DFT results

Q: What does GGA-PBEsol give for tetragonal ScSiTi (P4/nmm) (wavelength: 633, thickness: 10)?
A: The chroma C* is 3, the share of sunlight that a flat surface absorbs is 46 %, the transmittance of daylight through a film 10 nm thick is 22 %, the width of the hyperbolic range of photon energy is 0.00 eV, the contrast of the reflectance between polarisations at 633 nm is 1 points and the mean absorption of a small sphere in water from 400 to 700 nm is 15.7 μm² per μm³.

Task: estimate the r²SCAN result for trigonal MgPd2Sn2 (P-3m1) (wavelength: 633, thickness: 10).
Answer: chroma C* 4, share of sunlight that a flat surface absorbs 44 %, transmittance of daylight through a film 10 nm thick 19 %, width of the hyperbolic range of photon energy 0.00 eV and contrast of the reflectance between polarisations at 633 nm 5 points

Task: estimate the GGA-PBEsol result for tetragonal Si2Zr3 (P4/mbm) (wavelength: 633, thickness: 10).
Answer: chroma C* 4, share of sunlight that a flat surface absorbs 46 %, share of daylight that a film 10 nm thick passes 26 % and width of the hyperbolic range of photon energy 0.00 eV

Task: estimate the GGA-PBEsol result for orthorhombic CaCdTl4 (Cmmm) (wavelength: 300, thickness: 10).
Answer: chroma C* 1, share of sunlight that a flat surface absorbs 21 %, transmittance of daylight through a film 10 nm thick 17 %, width of the hyperbolic range of photon energy 0.00 eV and contrast of the reflectance between polarisations at 300 nm 2 points